First-principles data

dysprosia (Dy₂O₃) [Ia3̄], Znᵢ center
functional: HSE
remark: a lower state may be missing; a charge may not be stable; this method missed its lab check
lowest stable charge: -2 e

ordered Hf₀.₅Zr₀.₅O₂ [P2₁], Fᵢ center, alloy with ordered site occupancies
functional: HSE
remark: a lower state may be missing; this method missed its lab check
lowest stable charge: -1 e

zinc-blende cadmium sulphide [F4̄3m], Crᵢ center
functional: r2SCAN with HSE06 band edges
remark: a lower state may be missing; a further charge may be stable
lowest stable charge: 0.00 e

antiferroelectric PZO, Sn_Pb center, 4-fold oxygen-coordinated 4g site, mean bond distance 2.50 Å
functional: r2SCAN with HSE06 band edges
remark: a charge may not be stable; the carriers may be the host's own
lowest stable charge: -2 e

alpha-silicon nitride [P31c], Feᵢ center
functional: r2SCAN with HSE06 band edges
remark: a lower state may be missing; a further charge may be stable; the carriers may be the host's own; a charge may not be stable
lowest stable charge: -4 e

quartz (silica) [P3₂21], C_Si center
functional: DD-RSH-CAM
lowest stable charge: -2 e

molybdenite (molybdenum disulphide) [P6₃/mmc], Be_Mo center
functional: HSE
remark: a charge may not be stable; a further charge may be stable
lowest stable charge: -2 e

GeSi3 [P-4m2], Mn on Ge's site, an ordered alloy
functional: DD-RSH-CAM
remark: this method missed its lab check
lowest stable charge: -1 e

A-type lanthana, substitutional vanadium on the lanthanum site
functional: HSE
remark: a charge may not be stable; this method missed its lab check
lowest stable charge: -3 e

YAG (YAG), Zr_Y center
functional: r2SCAN with HSE06 band edges
remark: a charge may not be stable; the carriers may be the host's own; this method missed its lab check
lowest stable charge: -1 e

indium gallium zinc oxide (ZnInGaO₄) [R3m], Cd_Ga center
functional: DD-RSH-CAM
remark: a lower state may be missing; a further charge may be stable; this method missed its lab check
lowest stable charge: -1 e

disilicon dinitride oxide (Si₂ON₂) [Cmc2₁], substitutional vanadium on the silicon site
functional: HSE
remark: the carriers may be the host's own; a charge may not be stable; this method missed its lab check
lowest stable charge: -2 e

ScAl7N8 [Cm], Re on Sc's site, an ordered alloy
functional: DD-RSH-CAM
remark: a charge may not be stable
lowest stable charge: -2 e

monoclinic hafnia [P2₁/c], Agᵢ center
functional: HSE
remark: a further charge may be stable; a lower state may be missing; the carriers may be the host's own; a charge may not be stable; this method missed its lab check
lowest stable charge: -1 e

monoclinic gallium(III) oxide, Br_O center, 4i lattice site, nearest-neighbour shell of 3 Ga atoms, mean separation 1.91 Å
functional: r2SCAN with HSE06 band edges
remark: a further charge may be stable; this method missed its lab check
lowest stable charge: 0.00 e

monoclinic arsenic selenide, Sn_Se center, occupying 4e with 2 As neighbours at an average 2.41 Å
functional: r2SCAN+rVV10 with HSE06 band edges
remark: a charge may not be stable
lowest stable charge: -2 e

zinc-blende gallium phosphide, Cl_P center
functional: HSE
remark: a charge may not be stable; a further charge may be stable
lowest stable charge: -2 e

AlSb [F-43m], interstitial Mo
functional: DD-RSH-CAM
remark: a lower state may be missing; this method missed its lab check
lowest stable charge: 0.00 e

fluorite calcium fluoride, S_F center
functional: r2SCAN with HSE06 band edges
remark: a further charge may be stable; this method missed its lab check
lowest stable charge: -1 e

α-aluminum oxide [R3̄c], Crᵢ center
functional: HSE
remark: a lower state may be missing; a further charge may be stable; this method missed its lab check
lowest stable charge: 0.00 e

4H-SiC [P63mc], Mn on C's site, on the 2a site with 4 Si neighbours at a mean 1.89 Å
functional: DD-RSH-CAM
remark: a charge may not be stable; a further charge may be stable; this method missed its lab check
lowest stable charge: -1 e

rhombohedral BTO, C_Ti center
functional: HSE
lowest stable charge: 0.00 e

zinc-blende GeSi [F-43m], Pd on Ge's site
functional: HSE
remark: a further charge may be stable; a charge may not be stable
lowest stable charge: -2 e

Al₇BN₈ [Cm], Y_B center, alloy with ordered site occupancies
functional: r2SCAN with HSE06 band edges
remark: the carriers may be the host's own; a further charge may be stable
lowest stable charge: 0.00 e